Calculated properties

r2SCAN on r2SCAN+rVV10 geometries run on bare NiSi(010), in the setting Pnma, whose b is the shortest axis, C atom (in C8H13Pt; bonded to 3 C and Pt) of reacted Pt(MeCp)Me3 (split into C8H13Pt (on Si) and CH3 (on Si)), coverage 0.89 per nm² (remark: the thin slab distorts; the surface is metastable, as it has a lower form; other products may be lower) finished: ground-state QTAIM charge of C = -0.20 e
rev-vdW-DF2 on r2SCAN+rVV10 geometries run on Si27C18O45H54 supercell representing low-k OSG (SiCOH) with 2 terminal methyls per 3 Si, one Kr atom, lowest-energy interstitial site of one cell, centre 2.87 Å from the nearest pristine host atom, shortest contact with the host Kr···H 2.97 Å (remark: not checked against measurements; the glass is a bond-switching model) finished: gas insertion energy E_ins (w.r.t. the free gas, negative for binding) = -0.21 eV